DFT results

Compound & System & Functional & Remark & Result \\
\hline
O vacancy near the interface of ZrO$_2$/SiO$_2$ on Si(001) & 0.8 Å on the a-SiO$_2$ side of interface 3, the second one between SiO$_2$ and ZrO$_2$, at a site bonded to 1 Si + 2 Zr & r2SCAN meta-GGA & one site in one model; a nearby site is lower; a lower state of another sort isn't counted; not converged with the cell's size; the same calculation in HSE06 missed its lab check & U_eff (q = +1) -0.09 eV \\
O interstitial in amorphous In-Ga-O (In:Ga = 2:1) & at a site where it rests at charge 0 as a peroxide ion, with O bonded to Ga at 2.14 Å, In at 2.24 Å, In at 2.44 Å, and O bonded to Ga at 2.05 Å, In at 2.23 Å, In at 2.40 Å, In at 2.63 Å & DD-PBE0 & a learned potential made the glass; not checked against measurements, and a related check on crystals missed; a single hole may be bound too weakly; one site in one model; a lower form of another sort isn't counted & effective two-electron correlation energy (U_eff) -0.45 eV \\
near-interfacial C_i defect in the SiO$_2$-on-4H-SiC(11-20) structure & interface 2, site 0.7 Å inside 4H-SiC, bonding (1C, 3Si) at +2 and (1C, 3Si) at -2 & r2SCAN meta-GGA & one site in one model; includes a wider rearrangement of the stack; the defect moves or rebonds away from this site; not converged with the cell's size; the same calculation in HSE06 missed its lab check & U_eff (q = -1) -0.57 eV; U_eff (q = -2) 2.53 eV \\
C on Hf's site near the interface of monoclinic HfO2(001) on amorphous SiO2 & distance from interface 2 into m-HfO$_2$: 0.4 Å, site bonded to 7 oxygen atoms & r2SCAN meta-GGA & one site in one model; includes a wider rearrangement of the stack; the same calculation in HSE06 missed its lab check & U_eff (q = 0) 4.20 eV \\
missing O atom near the interface of amorphous ZrO$_2$ with amorphous SiO$_2$ & 3-coordinated site (all Zr) in amorphous ZrO$_2$, 4.0 Å away from interface 2 & HSE06 hybrid DFT & one site in one model; a nearby site is lower; a lower state of another sort isn't counted; a lower structure may be missing; this method missed its lab check & U_eff (q = +1) 0.53 eV \\
near-interfacial O_i defect in an a-HfO$_2$/a-Al$_2$O$_3$ stack & 3.2 Å into the amorphous HfO$_2$ layer from interface #2, charge-+2 geometry bonded to 1 Al + 1 Hf + 1 O, charge--2 geometry bonded to 1 Al + 2 Hf & TASK & one site in one model; includes a wider rearrangement of the stack; not converged with the cell's size; its depth differs with its charge; the same calculation in HSE06 missed its lab check & U_eff (q = +1) 0.94 eV \\
N on the O site near the interface of SiO$_2$ on Si$_3$N$_4$ & 2-coordinated site (all Si) in amorphous SiO$_2$, 1.4 Å away from interface 2 & r2SCAN meta-GGA & one site in one model; the same calculation in HSE06 missed its lab check & U_eff (q = 0) 1.26 eV \\
a Ge vacancy near the interface of pseudomorphic Si on Si0.75Ge0.25(001) & 7.5 Å into the Si0.75Ge0.25 from interface 1, at a site bonded to 2 Ge + 2 Si & HISS & one site in one model; a nearby site is lower; a lower state of another sort isn't counted; includes a wider rearrangement of the stack; the same calculation in HSE06 missed its lab check & U_eff (q = -1) 0.41 eV \\